Ni(ClO<sub>4</sub>)<sub>2</sub> (R-3, rhombohedral); r2SCAN+U; V/N 13.3 Å3/atom
LiYbBi (Pnma, orthorhombic); r2SCAN+rVV10; G-modulus 29 GPa; elastic modulus 69 GPa